Computed values

HfZrBi [P4/nmm]
functional: DFT-r2SCAN
density of states at the Fermi level: 0.70 per eV per atom

Sc4SnSiN [Cmcm]
functional: DFT-r2SCAN
density of states at the Fermi level: 0.75 per eV per atom

Y3Zr2TaN6 [C2/m]
functional: DFT-r2SCAN
density of states at the Fermi level: 0.27 per eV per atom

AgGa4Al5 [C2/m]
functional: DFT-r2SCAN
density of states at the Fermi level: 0.31 per eV per atom

Hf3Au [Pm-3n]
functional: DFT-r2SCAN
density of states at the Fermi level: 0.78 per eV per atom

Mn2Pd2Au [C2/m]
functional: DFT-r2SCAN
density of states at the Fermi level: 0.31 per eV per atom

TiCuGa [Cmcm]
functional: DFT-r2SCAN
density of states at the Fermi level: 0.41 per eV per atom

CrMnIrAl [F-43m]
functional: DFT-r2SCAN
density of states at the Fermi level: 0.42 per eV per atom